Calculated properties

With r2SCAN, we obtain for an O atom (bonded to 2 Ga and 1 Zn; 2.97 Å from the defect) at an O vacancy (charge 0; the missing O was bonded to 1 In, 2 Ga and 1 Zn; nearest metals Ga at 1.5 Å, Zn at 1.8 Å, In at 2.3 Å, Ga at 2.8 Å and Zn at 3.1 Å) in amorphous oxide with a metal composition of In:Ga:Zn = 1:4:1 (remark: such values missed their lab check; a learned potential made the glass) a ¹⁷O QCC (C_Q) of 4.87 MHz and an asymmetry parameter of the nuclear quadrupole interaction of 0.32.
With rev-vdW-DF2, we obtain for CH2CH2OH adsorbed on CH2CHCH2-precovered Ir(111) with 2.9 CH2CHCH2 per nm² (supercell area of 1.03 nm²) (remark: this method missed its lab check on clean surfaces) a formation energy w.r.t. CH4(g) + H2O(g) + H2(g) of 1.51 eV and an adsorption energy relative to that on the clean surface (positive = destabilized) of 0.36 eV.
With HSE06, we obtain for a cadmium substitutional on zinc (Cd_Zn) in zinc monoxide (ground-state structure at each charge state q) (remark: not checked against measurements) a defect relaxation volume for q = 0 of 7.5 Å3, a strain derivative of the formation energy in charge state 0 under tensile biaxial strain in the (001) plane of -76 meV/% and a strain derivative of the defect formation energy under uniaxial tension along [100], charge state 0 of -22 meV/%.
Calculations on a Si vacancy defect near the (111) Si/SiO2 interface (in Si, 4.7 Å from interface 2, site coordinated by 4 Si, E_F at the Si VBM, chemical potential referenced to Si) with HSE06 (remark: one site in one model; a nearby site is lower; a lower state of another sort isn't counted; includes a wider rearrangement of the stack; its rebonding leaves an atom further out short of a bond; not converged with the cell's size; not checked against measurements) yield a formation energy, charge state +2 of 3.91 eV.
Calculations on an O atom (bonded to 1 Ga and 3 Zn; 3.63 Å from the defect) at an O vacancy (charge 0; the missing O was bonded to 1 Ga and 3 Zn; nearest metals Zn at 1.5 Å, Ga at 2.2 Å, Zn at 2.4 Å, Zn at 2.6 Å and Ga at 3.1 Å) in amorphous oxide with a metal composition of In:Ga:Zn = 1:3:6 with HSE06 on r²SCAN geometries (remark: such values missed their lab check; a learned potential made the glass; it may ionize in a larger cell) yield a ¹⁷O QCC (C_Q) of 2.39 MHz.
With rev-vdW-DF2, we obtain for the reaction SiH3N(CH3)2* → N(CH3)2* + SiH3* on Si-terminated C54-TiSi2(111) precovered with 8.8 Br per nm² (1.36 nm² cell) (remark: this method missed its lab check on clean surfaces' barriers; the surface itself rearranges; an adsorbed state may be short-lived; it may split as it lands; the layer has a lower arrangement that the search missed; the layer rearranges into a higher form than its reference, and a lower one may exist; the search may have missed a lower arrangement of the layer; may include a further rebuilding of the surface; the layer is metastable; only an estimate, as no saddle converged) a forward activation barrier from the adsorbed reactant of 2.01 eV.
Calculations on SiH2I2 adsorbed on Si-terminated MnP-type RhSi(011) (axes b < a < c) precovered with 8.8 Cl per nm² (1.58 nm² cell) with rev-vdW-DF2 (remark: this method missed its lab check on clean surfaces) yield an adsorption energy E_ads (negative = bound) of -0.72 eV.
Calculations on a carbon substitutional on magnesium (C_Mg) in magnesium monoxide (-2 charge state with 2 unpaired electrons, C displaced to an interstitial-like position next to a vacancy) with r²SCAN + T-matrix (remark: not checked against measurements; the defect's scattering is probably a little low; a charged defect's resonance can depend on the cell's size; leaves out scattering by the defect's spin or reorientation) yield a lowest-lying phonon scattering resonance frequency, phase-shift derived, sharp or broad of 3.0 THz.
Calculations on C on B's site in BN (space group F-43m) (net spin 1 μB at charge 0 and 0 μB at charge -1) with HISS (remark: one charge is never the lowest (negative U); such values missed their lab check) yield a vertical electron photoionization energy of the defect in charge state -1 of 4.66 eV and an E_em for hole capture at q = -1 (vertical, if radiative) of 1.99 eV.
Calculations on the gas-phase ion-pair formation e⁻ + W(CO)4(NMe3) → W(CO)4⁻ + NMe3⁺ + e⁻ with ωB97M-V//ωB97X-D3(BJ) (remark: not checked against measurements) yield a reaction threshold energy from thermochemistry at 0 K of 7.60 eV.
With PBEsol ΔSCF on r²SCAN+rVV10 geometries, we obtain for a C atom (in C2H6N; bonded to 3 H and N; one of 2 alike) of reacted Sn(NMe2)4 (split into C6H18N3Sn (on Ge and Si) and C2H6N (on Si)) on bare Si0.5Ge0.5(100), with buckled dimers (p(2×2)) (coverage 0.82 per nm²) (remark: its lab check passed, but had no case like this; one random arrangement of the alloy; other products may be lower) a C 1s BE (vs. E_vac of the adsorbate-free surface, one-point calibration to experiment) of 290.27 eV.
With HSE06-D3//r²SCAN+rVV10, we obtain for HBr adsorbed on chlorinated α-Al2O3(0001) bearing 5.1 terminal Cl and 5.1 bridging OH per nm² (non-dissociative adsorption, θ = 0.73 nm⁻²) (remark: not checked against measurements) an adsorption energy (negative if bound) of -0.20 eV.
Calculations on the reaction (O)2AlCl* + H2O → (O)2Al(OH)* + HCl (co-reactant's ligand exchange; following O-H* + AlCl3 → O-AlCl2* + HCl and then O-H* + O-AlCl2* → (O)2AlCl* + HCl; the grafted Al is bonded to two O and one OH of the surface) on amorphous SiO2 with 4.1 OH per nm² (1.45 nm² cell) with RPBE//r²SCAN+rVV10 (remark: r2SCAN+rVV10 missed its lab check on barriers; a lower path may exist; no saddle was found; one patch of a glass that a learned potential made) yield a forward barrier from the adsorbed state of 0.94 eV and an overall E_a (max. rise from any state to a later state, incl. desorption) of 1.00 eV.
Calculations on gaseous cyclohexanone with G0W0@ωB97X-D3(BJ)//ωB97X-D3(BJ) yield an IE of occupied level 7, numbered from the top with degenerate levels merged of 14.3 eV, an IE of occupied level 8, numbered from the top with degenerate levels merged of 14.6 eV, an IE of occupied level 9, numbered from the top with degenerate levels merged of 15.3 eV, an IE of occupied level 10, numbered from the top with degenerate levels merged of 15.7 eV, an IE of occupied level 11, numbered from the top with degenerate levels merged of 15.9 eV and an IE of occupied level 12, numbered from the top with degenerate levels merged of 16.4 eV.
With rev-vdW-DF2, we obtain for the reaction Co(tmeda)Cl2* → Co(tmeda)Cl* + Cl* on Co/Si-terminated CoSi(100) precovered with 2.6 N(CH3)2 per nm² (1.56 nm² cell, tmeda: tetramethylethylenediamine) (remark: this method missed its lab check on clean surfaces' barriers; an adsorbed state may be short-lived; no saddle was found on the path) an E_max(proposed path) − E(adsorbed reactant) of 0.21 eV.
With HSE06, we obtain for Ti on Hf's site next to interstitial O in HfO2 (space group Pca21) (charge +1, spin 1/2, about C1 symmetry, nucleus: O with 1 O at 1.31 Å, 1 Ti at 2.05 Å and 1 Hf at 2.25 Å, part of the defect, 1.31 Å from the atom with the most spin) (remark: this charge is never the stable one; the electron may be partly the host's own) an isotropic hyperfine parameter a for ¹⁷O of -34.8 MHz, a ¹⁷O dipolar hyperfine coupling T (A∥ = a_iso + 2T) of -69.4 MHz, a ¹⁷O quadrupolar coupling constant C_Q of -13.6 MHz, a nuclear quadrupole coupling asymmetry η of 0.61, a site spin magnetisation (Voronoi-cell integration) of 0.384 electrons and a PAW-sphere s spin population of the atom of 0.006 electrons.
With r2SCAN, we obtain for aluminium antimonide (space group F-43m) ([100] tensile deformation with full transverse and shear relaxation) an elastic strain energy per atom under a tensile strain of 30% of 494.9 meV per atom, an elastic strain energy per atom under a tensile strain of 32.5% of 563.5 meV per atom, an elastic strain energy per atom under a tensile strain of 33.8% of 597.1 meV per atom and an elastic strain energy per atom under a tensile strain of 35% of 629.3 meV per atom.
Calculations on the reaction SiH4* → SiH3* + H* on Si-terminated tetragonal MoSi2(112) precovered with 6.5 Br per nm² (1.24 nm² cell) with harmonic transition-state theory on r²SCAN+rVV10//rev-vdW-DF2 (remark: the same calculation in rev-vdW-DF2 missed its lab check on clean surfaces' barriers; the layer has a lower arrangement that the search missed; the surface itself rearranges; the layer rearranges into a higher form than its reference, and a lower one may exist) yield a log10(reaction probability per collision from the gas) at 300 °C, site blocking by the layer ignored of -5.6.
With ωB97M-V//ωB97X-D3(BJ), we obtain for the gas-phase dissociation AsMe2(NEtMe)⁺ → AsMe(NEtMe) + CH3⁺ (remark: not checked against measurements) a fragmentation energy at 0 K of 5.09 eV.
Calculations on an O vacancy with added Cl near the interface of amorphous HfO2 on amorphous InGaZnO4 (0.0 Å into the amorphous HfO2 from interface 1) with HISS (remark: one site in one model; includes a wider rearrangement of the stack; not checked against measurements) yield a chlorine binding energy (positive when bound, relative to the free atom) for a charge-conserving reaction at q = +1 of 5.65 eV.
Calculations on the gas-phase protolysis WCl6 + H2O2 → W(OOH)Cl5 + HCl with transition-state theory with Eckart tunneling on ωB97M-V//ωB97X-D3(BJ) (ωB97X-V for some structures) (remark: this method missed its lab check on rates) yield a high-pressure-limit log₁₀(reaction efficiency per collision) at 100 °C of -15.1, a high-pressure-limit log₁₀(reaction efficiency per collision) at 200 °C of -12.8, a high-pressure-limit log₁₀(reaction efficiency per collision) at 300 °C of -11.3 and a high-pressure-limit log₁₀(reaction efficiency per collision) at 400 °C of -10.2.
With optB88-vdW//rev-vdW-DF2, we obtain for the surface reaction Si2Cl6(a) → 2 SiCl3(a) on Si-terminated NbSi2 (10-12) precovered with 3.9 Si per square nanometre (supercell area of 1.53 nm²) (remark: the same calculation in rev-vdW-DF2 missed its lab check on clean surfaces' barriers; the surface itself rearranges; the search may have missed a lower arrangement of the layer; DFT didn't follow the whole path) a reverse barrier height, E_b,rev, from products at infinite separation on the surface of 1.96 eV.
With LDA on r²SCAN+rVV10 geometries, we obtain for a shorted capacitor of polar (Pca21) HfO2 (001) between Ag(111) electrodes (8 cation planes thick, fcc Ag strained to fit the film, abrupt single-domain model, polarization counted from cubic fluorite) (remark: the same calculation in r2SCAN+rVV10 missed its lab check; includes any change in the interface's bonding) a switching-induced shift of the electron injection barrier (P away from minus toward the electrode) of 0.07 eV.
Calculations on niobium(III) nitride (space group Fm-3m) (uniaxial tension along [100] superimposed on a constant hydrostatic pressure of 4 GPa, other stress components relaxed, stress and strain relative to the hydrostatic state) with r2SCAN (remark: in r2SCAN the structure is unstable, or nearly so, even before it's strained) yield a transverse strain perpendicular to the loading direction and to [010] at 1% tensile strain of -0.2 %, a transverse strain perpendicular to the loading direction and to [010] at 2.5% tensile strain of -0.4 %, a transverse strain perpendicular to the loading direction and to [010] at 5% tensile strain of -0.8 %, a transverse strain perpendicular to the loading direction and to [010] at 7.5% tensile strain of -1.3 %, a transverse strain perpendicular to the loading direction and to [010] at 10% tensile strain of -1.7 % and a transverse strain perpendicular to the loading direction and to [010] at 12.5% tensile strain of -2.1 %.
With r²SCAN+rVV10, we obtain for the reaction La-O + NH3 → La-NH2 + H-O of one molecule with one La-O bond in amorphous La2Si2O7 (at one 2.36 Å bond picked for a low transition state, with the attacked La bonded to 7 O, and the leaving O to 3 La at angles of 109° and 110° to the bond) (remark: not checked against measurements; a learned potential made the glass; other bonds change too; the search is unsure in glasses with a metal) an encounter complex energy relative to the infinitely separated molecule and glass of -0.02 eV.
With optB88-vdW on rev-vdW-DF2 geometries, we obtain for an ordered monolayer of the carboxylic acid C7HF5O2 (R-COOH → RCOO* + ½ H2, R = pentafluorophenyl) on bare Ag(111) (3.47 molecules per nm², 2 per cell) (remark: not checked against measurements) a reaction energy per molecule relative to the uncoated surface and gas-phase molecules (negative = favorable) of -1.02 eV.
With harmonic transition-state theory on optB88-vdW//rev-vdW-DF2, we obtain for the reaction MoCp(CO)2(NO)* → MoCp(CO)2* + NO* on Mo(111) (remark: the same calculation in rev-vdW-DF2 missed its lab check on barriers; an adsorbate's ring lies on the surface, and has nearly left its metal; it probably has a faster way to split) a decadic logarithm of the forward rate coefficient in s⁻¹ at 200 °C of 12.3, a decadic logarithm of the forward rate coefficient in s⁻¹ at 300 °C of 12.4 and a decadic logarithm of the forward rate coefficient in s⁻¹ at 400 °C of 12.4.
With vdW-DF2, we obtain for ZnEt₂ on the pristine IrO2(110) surface (non-dissociative adsorption, θ = 0.83 nm⁻²) (remark: the same calculation in r2SCAN+rVV10 missed its lab check; the thin slab distorts; at best metastable, as a reacted form is lower in r2SCAN+rVV10) an adsorption energy (negative if bound) of -1.50 eV.
With G0W0@ωB97X-D3(BJ)//ωB97X-D3(BJ), we obtain for gaseous Mo(allyl)(CO) (name: (allyl)(carbonyl)molybdenum) (remark: not checked against measurements; a ground state's spin is unsure) an IE of occupied level 1, numbered from the top with degenerate levels merged of 6.6 eV, an IE of occupied level 2, numbered from the top with degenerate levels merged of 7.1 eV, an IE of occupied level 3, numbered from the top with degenerate levels merged of 7.3 eV, an IE of occupied level 4, numbered from the top with degenerate levels merged of 7.6 eV, an IE of occupied level 5, numbered from the top with degenerate levels merged of 9.1 eV and an IE of occupied level 6, numbered from the top with degenerate levels merged of 10.7 eV.
With DD-PBE0 + transition-state theory with r²SCAN prefactors, we obtain for H_i in a-In-Ga-Zn-O (In:Ga:Zn = 2:1:1) (model 3 (171 atoms/cell)) (remark: a learned potential made the glass; the activation energy is too high, to judge by measurements) a base-10 logarithm of the defect diffusivity in cm²/s at 100 °C in the +1 charge state of -18.2, a base-10 logarithm of the defect diffusivity in cm²/s at 200 °C in the +1 charge state of -14.4, a base-10 logarithm of the defect diffusivity in cm²/s at 300 °C in the +1 charge state of -12.0 and a base-10 logarithm of the defect diffusivity in cm²/s at 400 °C in the +1 charge state of -10.3.
With DD-PBE0, we obtain for H_i in a-In-Al-Zn-O (In:Al:Zn = 3:1:2) (averaged over samples) (remark: a learned potential made the glass; the activation energy is too high, to judge by measurements on In-Ga-Zn oxides) an activation energy for long-range migration out of the deepest trap site, charge +1 of 1.37 eV.
Calculations on the aqueous cleavage of the Ge-O bond of Ge(OH)3-OGe(OH)3 (a cluster model of GeO2) by F⁻ (no further explicit waters, etchant at 1 mol/L, associative path) with r²SCAN-D4/SMD//B3LYP-D4 (remark: this method missed its lab check; the change with temperature is unreliable; the vibrations don't confirm a saddle; with so few waters the barrier may be far off) yield a log10 of the reaction rate per bond in 1/s from the Eyring equation at 80 °C with 1 M etchant of 4.2.